Computed values

When an extra Al atom in amorphous AlN (Fermi level at mid-gap) is calculated with HSE06 on r2SCAN geometries (remark: not checked against measurements; a learned potential made the glass), the most stable charge state is 3 e.
When zinc blende GaN with Sc on 33.3% of the cation sites (stress-free, one quasi-random Ga32Sc16N48 cell) is calculated with r2SCAN+rVV10 (remark: not checked against measurements), the energy relative to the wurtzite phase is 29.0 meV per formula unit.
We ran r²SCAN on the coherent twin boundary on (111) in BAs (space group F-43m) (a rotation twin, with 2×10²⁰ free electrons per cm³) (remark: not checked against measurements) and found that its fault energy is 20.2 mJ/m².
We ran PBE0-D3(BJ) on r2SCAN+rVV10 geometries on the reaction Si-O + H2O → Si-OH + H-O of one molecule with one Si-O bond in glassy Hf$_{2}$Si$_{2}$O$_{5}$N$_{2}$ (at one 1.62 Å bond picked for a low transition state and for a low product, with the attacked Si bonded to 3 O and 1 N, and the leaving O to 2 Si at an angle of 132° to the bond) (remark: barely checked against measurements; a learned potential made the glass; other bonds change too; probably about 0.2 eV too low, to judge by coupled cluster on molecules; the search is unsure in glasses with a metal; includes a lasting rearrangement of the glass) and found that its transition-state energy (relative to the free gas and the empty glass) is 0.23 eV.